DFT results

Nb2ScMgN4 (P2/m) was studied in r²SCAN, where its optical dielectric constant (real part, 633 nm) equals 0.93 and its imaginary part of the dielectric constant at a wavelength of 633 nm equals 2.1.